Simulation summary

Formula	Symmetry	System	Theory	Remark	Surface energy [J/m²]
Au4Pd3Y(100) slab	Immm	4.0 Å film	r²SCAN	-	1.36
Co9NbTa2(0001) slab	R-3m	12.3 Å film	HSEsol	doubtful: it includes the strain energy of another functional's geometry	0.93
Zn3Au3Ti(10-11) slab	R-3	11.0 Å film	MACE-MPA-0 (machine-learned potential)	-	0.68
HgPd(001) slab	P213	7.8 Å film	HSE06	doubtful: it includes the strain energy of another functional's geometry	0.72